First-principles data

Within DFT-r2SCAN, a neutral H interstitial in AgHg2InSe4 in I-42m (32-atom cell, from the pure elements) is found to have a ΔEf of 1.14 eV.
Within PET-MAD-S 1.6 (machine-learned potential), Sc substituting for Zr (next to 2 N and 2 Ru) in Zr4RuN2 in Cmcm (1 in 16) is found to have a ΔE_sub of 0.17 eV.
Within r2SCAN+D3(BJ), the (010) surface of Y6Au5Sn in Cmmm (7.6 Å film) is found to have a theoretical VBM–CBM gap of 0.00 eV.
Within HSE12, the (10-10) surface of Cu2 Ti1 in P6_3/mmc (slab thickness = 8.3 Å) is found to have a net magnetization of 0.67 μB per atom.
Within DFT (LDA), the (010) surface of Cu1 Ga1 V2 in P2_1/m (slab thickness = 4.7 Å) (remark: doubtful: it includes the strain energy of another functional's geometry) is found to have a surface energy σ of 2.27 J/m2.
Within r2SCAN+rVV10, a neutral H interstitial in CoTcCl6 in P-31m (24-atom cell) is found to have a largest displacement of a host atom of 0.311 Å.
Within PBEsol+SOC, Cs1 Er1 S2 in R-3m is found to have a net magnetization of 0.72 μB per atom.
Bi4 Lu7 N4 Y1 in I-42m was studied in MACE-MPA-0 (machine-learned potential), where its volume per atom equals 22.3 Å3/atom.
Within DFT-HSE06, Si substituting for N (next to 2 C) in FeC6N6H8O2 in C2/m (1 in 12) (remark: doubtful) is found to have a theoretical widest gap in the density of states around EF of 1.499 eV.
Ag2 Ca1 S4 Sn1 in I-42m was studied in DFT-r2SCAN, where its unit-cell parameter a equals 6.155 Å and its unit-cell parameter c equals 10.82 Å.
Bi1 N1 O1 Th2 in I-4m2 was studied in DFT-PBEsol, where its elastic constant C44 equals 31.62 GPa, its νH equals 0.291, its longitudinal wave speed cL in a polycrystal equals 3.885 km/s, its speed of sound (shear waves, polycrystal) equals 2.110 km/s and its Debye temperature from elastic wave velocities equals 253.7 K.
Within DFT-HSE06, a neutral C interstitial in LuPtAl in Pnma (24-atom cell, from the pure elements) (remark: doubtful: it includes the strain energy of another functional's geometry) is found to have a ΔEf of 1.70 eV.